Q: What does r2SCAN meta-GGA give for LiSrH2F in P4/mmm?
A: The ρ is 3.49 g/cm³, the energy above the convex hull of competing phases is 43 meV/atom and the cohesive energy is 3.42 eV per atom.

Task: estimate the r2SCAN meta-GGA result for the lutetium nickel boride Lu2Ni3B6 in Cmmm, orthorhombic.
Answer: ρ 8.87 g/cm³, energy above the convex hull of competing phases -34 meV/atom, cohesive energy 6.06 eV per atom and DOS at EF 0.34 per eV per atom